First-principles data

PBEsol on HSE06 geometries gives a V_In-Hf_In pair in bixbyite indium oxide (charge -1, spin 1/2, on the In site with 6 O at a mean 2.18 Å and the In site with 6 O at a mean 2.19 Å, about C1 symmetry, nucleus: In with 6 O at 2.12 to 2.22 Å, 2.16 Å from the atom with the most spin) (remark: this charge is never the stable one; the isotropic part lacks core polarization) an isotropic part of the ¹¹⁵In hyperfine interaction of -126 MHz and an axial hyperfine parameter b for indium-115 (with A∥ = a + 2b) of -1.58 MHz.

r2SCAN on HSE06 geometries gives a P_In-P_In pair in InP (indium phosphide) (charge +1, spin 1/2, about C1 symmetry, nucleus: In with 4 P at 2.54 to 2.67 Å, 2.55 Å from the atom with the most spin) (remark: this charge is never the stable one; the isotropic part lacks core polarization; in a test radical the isotropic part was over 25% off the all-electron value) an isotropic part of the ¹¹⁵In hyperfine interaction of 178 MHz and an axial hyperfine parameter b for indium-115 (with A∥ = a + 2b) of 10.0 MHz.

HSE06 hybrid DFT gives a Li_i-In_Hf pair in monoclinic hafnium oxide (P21/c) (charge +1, spin 1/2, about C1 symmetry, nucleus: In with 7 O at 2.11 to 2.46 Å and 1 Li at 2.36 Å, part of the defect, 4.44 Å from the atom with the most spin) (remark: the isotropic part lacks core polarization) an isotropic part of the ¹¹⁵In hyperfine interaction of -136 MHz and an axial hyperfine parameter b for indium-115 (with A∥ = a + 2b) of 6.40 MHz.

HSE06 hybrid DFT gives a V_In-Sn_In pair in InGaZnO4 (IGZO) (P2/m) (Ga and Zn ordered in rows, charge -1, spin 1/2, on the In site with 6 O at a mean 2.19 Å and the In site with 6 O at a mean 2.19 Å, about C1 symmetry, nucleus: In with 6 O at 2.11 to 2.27 Å, 3.98 Å from the atom with the most spin) (remark: the isotropic part lacks core polarization) an isotropic part of the ¹¹⁵In hyperfine interaction of -3.20 MHz and an axial hyperfine parameter b for indium-115 (with A∥ = a + 2b) of 0.25 MHz.

DD-PBE0 on HSE06 geometries predicts that a Se_Si-In_Si pair in Si (silicon) (charge 0, spin 1/2, about C3v symmetry, nucleus: In with 3 Si at 2.51 Å and 1 Se at 2.74 Å, part of the defect, 4.12 Å from the atom with the most spin) (remark: probably depends on the cell's size; the isotropic part lacks core polarization) has an isotropic part of the ¹¹⁵In hyperfine interaction of 15.9 MHz and an axial hyperfine parameter b for indium-115 (with A∥ = a + 2b) of 6.50 MHz.